Simulation summary

At the hybrid DFT (HSE06) level, Ca$_{2}$Pd$_{3}$Si (space group R$\bar{3}$m, no. 166) shows an electronic density of states near the Fermi level (within about 0.4 eV) of 0.235 states/eV per atom, a polycrystalline shear modulus in the Voigt-Reuss-Hill approximation of 36.46 GPa, a Hill Young's modulus E$_{H}$ of 97.23 GPa, a C$_{11}$ of 160.1 GPa, a C$_{12}$ of 59.54 GPa and a C$_{13}$ of 62.73 GPa.
At the HISS level, Mo$_{2}$P$_{3}$ (space group C2/m, no. 12) shows an electronic density of states near the Fermi level (within about 0.4 eV) of 0.213 states/eV per atom.
According to rev-vdW-DF2, Cs$_{2}$TaBr$_{6}$ (space group Fm$\bar{3}$m, no. 225) has an electronic density of states near the Fermi level (within about 0.4 eV) of 0.788 states/eV per atom.
According to r²SCAN+D3(BJ), a neutral Sc vacancy (site 2 of 2) in Sc3ZrN4 (space group Cmmm) (32-atom cell) has an electronic density of states near the Fermi level (within about 0.4 eV) of 0.083 states/eV per atom.